Simulation summary

* Sb for Si in plane 1 (site 3, with 4 Ti and 3 Si as neighbours) at a contact of amorphous Ti0.62Si0.38 on Si, sample 2: PET-MAD (a learned potential, unrelaxed) bulk-to-site segregation energy -0.198 eV
* substitutional antimony impurity at the a-Ti$_{0.50}$(Si,Ge)0.50-on-Si$_{0.5}$Ge$_{0.5}$ contact (sample 9, atomic plane 4, Si site 2, first shell of 1 Ge and 3 Si): r2SCAN (VASP, relaxed, spin orbit: False) bulk-to-site segregation energy -0.261 eV, ΔΦ$_{Bn}$ -0.594 eV, ΔV on dopant incorporation 12.5 Å^3
* sample 4 of the contact of amorphous Ti$_{0.33}$(Si,Ge)0.67 on Si$_{0.5}$Ge$_{0.5}$ with Ge replaced by Ga at plane 2, site 2 (1 Ge and 3 Si neighbours): r2SCAN (VASP, relaxed) bulk-to-site segregation energy -0.573 eV, ΔΦ$_{Bn}$ 0.280 eV, ΔV on dopant incorporation -0.191 Å^3
* substitutional selenium impurity at the a-Ti$_{0.50}$(Si,Ge)0.50-on-Si$_{0.5}$Ge$_{0.5}$ contact (sample 2, atomic plane 5, Si site 1, first shell of 2 Ge and 2 Si): HSE06 + SOC bulk-to-site segregation energy -0.462 eV, ΔΦ$_{Bn}$ -0.617 eV
* Se for Si in plane 1 (site 1, with 4 Si as neighbours) at a contact of amorphous Ti0.33Si0.67 on Si, sample 2: HSE06 + SOC bulk-to-site segregation energy -1.64 eV, ΔΦ$_{Bn}$ -0.467 eV
* substitutional phosphorus impurity at the a-Ti$_{0.62}$(Si,Ge)0.38-on-Si$_{0.5}$Ge$_{0.5}$ contact (sample 3, atomic plane 5, Si site 1, first shell of 1 Ge and 3 Si): r2SCAN (VASP, relaxed, force limit: 0.01, k points: 4) bulk-to-site segregation energy -0.714 eV, ΔΦ$_{Bn}$ -0.665 eV, ΔV on dopant incorporation -2.33 Å^3
* Sn for Si in the film (site 9, with 8 Ti as neighbours) at a contact of amorphous Ti0.62Si0.38 on Si, sample 2: PET-MAD (a learned potential, unrelaxed) bulk-to-site segregation energy -0.0353 eV
* substitutional S on Ge site 8 (1 Ti, 1 Ge and 2 Si neighbors) in plane 2 of the amorphous Ti$_{0.50}$(Si,Ge)0.50/Si$_{0.5}$Ge$_{0.5}$ contact (wide sample 1): r2SCAN (VASP, relaxed) bulk-to-site segregation energy -1.84 eV, ΔΦ$_{Bn}$ -0.185 eV, ΔV on dopant incorporation 8.91 Å^3